Simulation summary

At the r²SCAN level, the Na-Ti pair (Na_Mg–Ti_Mg) in MgO (in the q = +1 charge state) shows a mean Bader charge on 3 Mg atoms at 3.9 Å from the defect centre of 1.67 e and a Q_Mg (Bader, single atom at r = 4.4 Å from the defect centre) of 1.68 e.
At the r²SCAN level, Mg substituting for Ti in Ti2CN (I4_1/amd, tetragonal) (chemically ordered alloy) shows a q_Bader(Mg) of 1.70 e, a local magnetic moment on Mg of 0 μ_B, a V_rel of 1.2 Å^3, a nearest Mg–N separation of 2.16 Å and a nearest Mg–C separation of 2.18 Å.
At the r²SCAN level, the Mg-Mg pair (Mg_Zr–Mg_Zr) in baddeleyite (ZrO2) (charge -2, atom: Mg with 7 O at 2.03 to 2.34 Å, part of the defect) shows a ground-state q_Bader(Mg) of 1.71 e.
According to r²SCAN, an added Mg atom in TiAlN2 (I4_1/amd, tetragonal) (ordered alloy, substituting for one Al, which it kicked out) has a q_Bader(Mg) of 1.72 e, a local magnetic moment on Mg of 0 μ_B, a V_rel of 22.9 Å^3 and a nearest Mg–N separation of 2.08 Å.
According to r²SCAN, Mg diffusing by the vacancy mechanism in IrO2 (P4_2/mnm, tetragonal) (replacing iridium, with an iridium-site vacancy as its partner) (remark: a structure wasn't relaxed in its final electronic state) has a Bader charge on Mg at the saddle point of 1.75 e, a local magnetic moment on Mg in the transition state of 0.01 μ_B, a V_rel (saddle point) of 3.7 Å^3 and a closest Mg-O contact in the saddle-point configuration of 1.92 Å.
At the r2SCAN on r2SCAN+rVV10 geometries level, a Mg atom (bonded to 2 C, and to 2 Ru and 2 Al of the surface) of intact adsorbed MgCp2 on clean RuAl(110) surface (at a coverage of 1.00/nm²) (remark: partly dissociated, with a bond stretched by over 18%; at best metastable, as a reacted form is lower) shows a ground-state partial charge on Mg from Bader analysis of 1.50 e, a final-state Bader charge of Mg, including the core-hole charge of 1.25 e and a number of electrons gained by the adsorbate on core-hole formation from Bader analysis, which overestimates the charge transfer of 1.17.
At the r²SCAN level, Mg on Al's site next to N on O's site in rhombohedral LaAlO3 (R-3c) (charge +2, atom: Mg with 5 O at 1.93 to 1.99 Å, part of the defect) shows a ground-state q_Bader(Mg) of 1.65 e.